rev-vdW-DF2 gives the elementary step CH2CH(CH2)O* + O* → CH2CH(CH)O* + OH* on Rh(211) a C-H separation at the saddle point for the dissociating bond of 1.48 angstrom, a H-O bond length in the transition state (forming bond) of 1.20 angstrom, a magnitude of the TS imaginary frequency with the slab atoms held fixed of 1553 1/cm, a q_Bader(ads) at the TS of -1.14 e and an E_ZPE(TS) − E_ZPE(IS) of -0.18 eV. ωB97X-D3(BJ) predicts that the gas-phase reaction Si(CH3)3(N(CH3)2) + Si(OCH3)(OSiH3)3 → Si(CH3)3(OSi(OSiH3)3) + N(CH3)3 (second reactant: a molecular model of a methoxy group; surface modeled: silica) has a ΔS_r(T = 298 K, P = 1 bar) of -47.3 J/(mol K) and a ZPE contribution to the enthalpy of reaction of 2.9 kJ/mol. harmonic transition-state theory on r2SCAN+rVV10//rev-vdW-DF2 gives the reaction MoO2F2* + AlH2* → AlH2F* + MoO2F* on Mo(110) (remark: the same calculation in rev-vdW-DF2 missed its lab check on barriers; a lower path, on which other bonds change too, may exist) a log10 of the forward rate coefficient in s⁻¹ per surface site at 200 °C, for unit coverages of the reactants of 7.2, a log10 of the forward rate coefficient in s⁻¹ per surface site at 300 °C, for unit coverages of the reactants of 8.1, a log10 of the forward rate coefficient in s⁻¹ per surface site at 400 °C, for unit coverages of the reactants of 8.7 and a log10 of the reverse reaction rate per site in s⁻¹ at unit coverages and 300 °C of -2.2. ωB97M-V with measured sublimation enthalpies and rev-vdW-DF2's formation energy of the solid predicts that the reaction Sc(Me-amd)Cp2(g) + 3 Al(CH3CH(CH2)CH3)3(g) → Al3Sc(s) + 2 CpH(g) + 3 CH3CH(CH3)CH3(g) + 6 CH3C(CH2)CH3(g) + CH3CHNCH3(g) + HCN(g) + H2(g) (Me-amd: N,N'-dimethylacetamidinate) (remark: this method missed its lab check) has a reaction enthalpy ΔH at T = 298 K of 6.46 eV. r2SCAN predicts that an In atom (with a share of the trapped electrons; neighbours O at 2.13 and 2.19 Å; nearest metal Zn at 3.25 Å; 3.08 Å from the defect) at an O vacancy holding one H (charge -1; as H on metal; the missing O was bonded to 2 In and 1 Ga; nearest metals Ga at 1.9 Å, In at 2.0 Å, In at 3.1 Å, Zn at 3.1 Å and In at 3.8 Å) in low-density amorphous InGaZnO4 (4.75 g/cm³) (remark: such values missed their lab check, which had only other elements; a learned potential made the glass; it may ionize in a larger cell; metals trap two of the electrons, and in HSE06 such forms are almost never as stable as charge +1) has an indium-115 quadrupolar coupling C_Q of 454 MHz and a η_Q of 0.66. r2SCAN+rVV10 predicts that tricarbonyl(cycloheptatriene)molybdenum adsorbed on a full inhibitor layer of butylphosphonic acid (bound by BuPO3H2 + OH* → PC4H10O3* + H2O; 5.4 per nm²), less one molecule per cell, on amorphous Al2O3 with 7.2 OH per nm² (1.11 nm² cell) (remark: one patch of a glass that a learned potential made; the reference layer relaxed to a lower form; the slab has a lower form) has a min. d(H···H) between adsorbate and inhibitor of 2.13 angstrom, a vertical distance of the precursor's Mo above the undisturbed layer's highest heavy atom of 0.2 angstrom and a net Bader charge of the adsorbed molecule of 0.00 e. r2SCAN predicts that Mg on Si's site next to a vacancy of C in 4H-SiC (P63mc) (on the hexagonal site of C and the quasi-cubic site of Si, net spin 0 μB at charge 0 and 1 μB at charge -1) (remark: such energies were too low in their lab check) has a vertical emission energy for radiative electron capture at charge state 0 of 0.37 eV, a vertical photoionisation energy for electron release from charge state -1 of 1.21 eV, a vertical emission energy for radiative hole capture at charge state -1 of 1.39 eV and a vertical photoionization energy for hole emission from charge state 0 of 2.24 eV. ωB97M-V//r2SCAN+rVV10 predicts that trisilylamine adsorbed on amorphous SiO2 with 4.1 OH per nm² (coverage 0.69 per nm², intact) (remark: the same calculation in r2SCAN+rVV10 missed its lab check; one small patch, and a learned potential made the glass; the surface is metastable, as it has a lower form) has an adsorption energy (negative if bound) of -0.78 eV. CCSD(T)//ωB97X-D3(BJ) predicts that the gas-phase ion-pair formation e⁻ + ZnEt(nPr) → Zn(nPr)⁺ + C2H5⁻ + e⁻ (remark: not checked against measurements) has a thermochemical reaction threshold ΔE(0 K) of 9.97 eV. transition-state theory on optB88-vdW//r2SCAN+rVV10 predicts that tricarbonyl(1,3-cyclohexadiene)ruthenium adsorbed on amorphous HfO2 surface bearing 6.7 OH groups per nm² (10 Pa gas pressure, 1.19 nm² cell) (remark: not checked against measurements; one patch of a glass that a learned potential made) has a log10 of the fractional coverage of physisorbed or chemisorbed intact molecules in equilibrium with the gas at 250 °C, not counting reactions of -3.8. rev-vdW-DF2 gives the reaction Ru(chd)(CO)3* + O* → Ru(CO)3* + cyclo[CH(O)CH2CH2CHCHCH]* on Ru(0001) precovered with 7.5 O per nm² (1.59 nm² cell, chd: 1,3-cyclohexadiene) (remark: this method missed its lab check on clean surfaces' barriers; the barrier may be too high, as the path starts above the reactants' lowest state; only an estimate, as no saddle converged; the clean surface's cell may differ in width; the clean surface's value is doubtful) a transition-state energy relative to that on the clean surface, both referenced to the gas phase of 2.77 eV. r2SCAN+rVV10 gives the etch step (*N)2(*NH)SiF + HCl(g) → (*N)(*NH)SiClF + *NH (HCl breaking the Si-N back bond (to *N)) on β-phase Si3N4 (0001) surface functionalized with OH at 6.0 groups/nm² and NH at 6.0 groups/nm² (1.50 nm² slab model) (remark: the surface is metastable, as it has a lower form) an outward supercell dipole with surface-bound products minus that of the starting surface of -0.04 e Å. r2SCAN predicts that an N-Ga3 dangling bond near the polar Al0.25Ga0.75N/Si3N4 interfaces (0.9 Å into the Al0.25Ga0.75N from interface 2, the N face, (000-1), of Al0.25Ga0.75N against Si3N4, total charge +1, reaction: N-H + H on an anion → bare N + H2) (remark: one path at one site in one model; not checked against measurements) has an energy of the initial structure minus the summed energies of a lone neutral dangling bond, a gas-phase H2 molecule and a hole at the Al0.25Ga0.75N VB maximum of -4.76 eV. scalar-relativistic r2SCAN predicts that an isolated pair of neutral Kr and Ru atoms (lowest electronic state found) (remark: the basis may hold a barely bound electron too tightly) has a highest occupied molecular orbital energy at a separation of 0.35 Å of -0.24 eV. rev-vdW-DF2 predicts that an ordered monolayer of the alkene C13H24 (Si-H* + R-CH=CH2 → Si-CH2CH2R*, R = undec-10-enyl) on dimerized Si(100)-(2×1) with each dimer atom's dangling bond saturated by one H (grafting density 3.38 molecules/nm², 2 per simulation cell) (remark: not checked against measurements) has an average reaction energy per adsorbate (uncoated surface and gas as reference, negative = favourable) of -2.27 eV and a reaction energy per unit area relative to the uncoated surface and gas-phase molecules (negative = favorable) of -7.7 eV/nm². optB88-vdW//r2SCAN+rVV10 gives aniline adsorbed on 1 ML H(fcc)/Co(0001) (slab cell with a surface area of 0.84 nm²) (remark: not checked against measurements) an adsorption energy for molecular (undissociated) adsorption, negative if favorable of -0.78 eV. r2SCAN on HSE06 geometries predicts that an oxygen divacancy (V_O–V_O) in sinoite (disilicon dinitride oxide) (charge +1, spin 1/2, about Cs symmetry, nucleus: Si with 3 N at 1.69 to 1.70 Å, with the most spin, mean of 2 alike) (remark: this charge is never the stable one; the isotropic part lacks core polarization) has a ²⁹Si a_iso of -175 MHz and an A_dip(²⁹Si) (A∥ = A_iso + 2A_dip) of -21.9 MHz. DD-PBE0 on r2SCAN geometries predicts that an interstitial Na atom in amorphous SiOC with 9% C and no H (E_F = (E_VBM + E_CBM)/2) (remark: not checked against measurements; the glass is a bond-switching model) has an energetically favoured charge state of 1 e. a collision-limit estimate on PBE0-D3(BJ) gives the gas-phase reaction ScCp2(iPr) → ScCp2 + iPr (remark: not checked against measurements) an upper bound on log10(k∞/s⁻¹) at 200 °C of -2.4, an upper bound on log10(k∞/s⁻¹) at 300 °C of 1.5 and an upper bound on log10(k∞/s⁻¹) at 400 °C of 4.3. r2SCAN predicts that the +2 charge state of the peroxide created when holes self-trap in amorphous 2:3:1 In-Ga-Zn oxide (on atoms within a few Å of an O site at the VBM, initially bonded to Zn (1.90 Å), Zn (1.92 Å) and In (2.07 Å)) (remark: a learned potential made the glass; not checked against measurements, and a related check on crystals missed; one site in one model; the holes would rather be in the valence band) has a (2+/0) transition level below the conduction band of 1.42 eV and a (2+/0) transition level above the valence band of -0.03 eV. r2SCAN+rVV10//rev-vdW-DF2 predicts that orthorhombic hafnium monosilicide (011) (Pnma, orthorhombic) (outer planes as cut: Si2/Hf2/Hf2/Si2 at depths of 0.0/0.8/1.6/2.4 Å, axes: 6.9 × 3.8 × 5.2 Å) (remark: not checked against measurements) has an E_vac − E_F of 4.5 eV. r2SCAN gives an O atom (bonded to 3 In and 1 Zn; 3.38 Å from the defect) at an O vacancy holding two H (charge 0; as two H on metals; the missing O was bonded to 4 In; nearest metals In at 2.2 Å, In at 2.2 Å, In at 2.2 Å, In at 2.3 Å and In at 3.7 Å) in a-InGaZnO (In:Ga:Zn = 4:1:1) (remark: not checked against measurements; a learned potential made the glass; includes a lasting rearrangement of the glass; with the core hole its sign may differ) an initial-state O 1s core-level shift (CLS) from the mean O binding energy in the defect-free film of 0.52 eV and an initial-state oxygen 1s core-electron binding energy minus that of the same atom without the defect of 0.13 eV. LAK on r2SCAN geometries predicts that an O atom (bonded to 4 Zn; 3.25 Å from the defect) at an O vacancy holding two H (charge +2; as one H on metal and a hydroxyl; the missing O was bonded to 3 In; nearest metals In at 2.1 Å, In at 2.2 Å, In at 2.9 Å, Zn at 3.5 Å and In at 3.6 Å) in amorphous In-Zn oxide (In:Zn = 1:5) (remark: such values missed their lab check; a learned potential made the glass) has a C_Q (e²qQ/h) of ¹⁷O of -2.00 MHz. transition-state theory on rev-vdW-DF2//r2SCAN+rVV10 predicts that the reaction [C4H9S]* + Ru(EtCp)2 → EtCp* + [C4H9S]Ru(EtCp) (Ru(EtCp)2 = bis(ethylcyclopentadienyl)ruthenium) at a full inhibitor layer of butanethiol (bound by BuSH → C4H9S* + ½ H2; 5.6 per nm²) on clean (100) surface of TiN (10 Pa gas pressure, 1.78 nm² cell) (remark: not checked against measurements; from a constrained structure, not a true saddle; its electronic state is in doubt; the final products' energy is unknown; the reference layer relaxed to a lower form; with estimated vibrations) has a log10(net TOF / s⁻¹) at 150 °C, without competing reactions of -90.7, a log10(net TOF / s⁻¹) at 250 °C, without competing reactions of -73.5 and a log10(net TOF / s⁻¹) at 350 °C, without competing reactions of -61.8. harmonic transition-state theory on optB88-vdW//rev-vdW-DF2 gives the bond scission of adsorbed SiF3CH3 that gives CH3* and SiF3* on the Si-terminated (111) surface of NiSi2 (remark: the same calculation in rev-vdW-DF2 missed its lab check on barriers) a decadic logarithm of the forward rate coefficient in s⁻¹ at 200 °C of -7.3, a decadic logarithm of the forward rate coefficient in s⁻¹ at 300 °C of -4.0, a decadic logarithm of the forward rate coefficient in s⁻¹ at 400 °C of -1.7, a log10 of the reverse reaction rate per site in s⁻¹ at unit coverages and 300 °C of -7.8 and a log10 of the reaction probability per incident gas molecule at 300 °C of -16.7. r2SCAN+rVV10 gives the ligand transfer F* + AlCl(CH3)2 → Cl* + AlF(CH3)2, which hands Cl to a top Ga atom (originally bonded to 3 F and 2 O; already with 2 Cl in place of as many F) on fluorinated (010)-oriented beta-phase Ga2O3, fluorine areal density 11.6×10¹⁴ cm⁻² (A = 1.37 nm² per surface cell) (remark: this method missed its lab check on barriers; a higher saddle may lie on the way; other bonds change too; the ligand ends on another atom; the surface is metastable, as it has a lower form) an overall barrier including desorption (largest rise from any state to a later one) of 1.62 eV. HISS predicts that an O vacancy close to the interface of polar 4H-SiC surfaces with nitrided SiO2 (in amorphous SiO2, 5.4 Å from interface 2 (nitrided SiO2 on C-face 4H-SiC(000-1)), site bonded to 2 Si) (remark: one site in one model; a metastable level in HSE06; a lower state of another sort isn't counted; the same calculation in HSE06 missed its lab check) has a +1/0 CTL referenced to the 4H-SiC VBM of 0.98 eV. PBE0-D3(BJ)/SMD//B3LYP-D4 predicts that the aqueous oxidation of the Si-H bond of SiH(SiH3)2-H (a cluster model of silicon) by H2O2 with NH3 (3 further explicit waters, etchant at 1 mol/L, its parts already together, an alternative to the lowest path found, one-step oxidation) (remark: this method missed its lab check) has a largest free energy barrier at 25 °C measured from the reactants or any preceding minimum of 98.3 kJ/mol. r2SCAN+rVV10 + spin-orbit coupling gives an adatom of Cl on free-standing monolayer InSe (remark: the same atoms are lower as another defect; such values missed their lab check) a (0/−) acceptor level above the valence band of 1.29 eV, a (0/−) acceptor level below the conduction band of 0.75 eV and an ε(0/-1) vs. vacuum of -4.95 eV. RPBE//rev-vdW-DF2 predicts that COH(a) → CO(a) + H(a) on CoSi(100)-Co/Si (remark: not checked against measurements) has a ΔE of reaction with adsorbates at infinite separation of -1.79 eV. HSE06 on r2SCAN geometries gives a Zn atom (bonded to 4 O; 3.72 Å from the defect) at an O vacancy (charge 0; the missing O was bonded to 2 Ga and 1 Zn; nearest metals Ga at 1.6 Å, Ga at 1.6 Å, Zn at 2.9 Å, Zn at 3.4 Å and Zn at 3.4 Å) in amorphous GaZnO_x (Ga/Zn = 1/2) (remark: such values missed their lab check; a learned potential made the glass; includes a lasting rearrangement of the glass) a C_Q(⁶⁷Zn) of 18.7 MHz.